When NaSbP2Se6 in P21 is calculated with G0W0 with spin-orbit coupling, the calculated band gap is 2.65 eV.
We ran r2SCAN+rVV10 on Ba3Cd2As4 in C2/m and found that its formation energy is -1.06 eV per atom.
We ran r²SCAN on molybdenum sulfoselenide in Pm and found that its average volume per atom is 20.4 Å^3/atom.
We ran HSE on SmO(OH) in P21 (remark: 4f levels left out) and found that its calculated direct band gap is 5.59 eV.
When Tc5ZnGa3Si6 in P-1 is calculated with r²SCAN, the average volume per atom is 13.3 Å^3/atom.
When shandite-type Pd3Tl2S2 is calculated with phonons alone in PBEsol, at 300 K, the electron mean free path λ (300 K) is 5.3 nm.
We ran HSE06+D3, of the electrons alone, at long wavelengths on LiCd2BrCl4 in R3m and found that its refraction index is 1.783 and its birefringence δ is 0.129.
When Bi2ZnO4 in I222 is calculated with r²SCAN, the average volume per atom is 16.3 Å^3/atom.